Computed values

Task: estimate the PBEsol result for tantalum phosphide (TaP) in No. 109.
Answer: volume 15.5 Å³/atom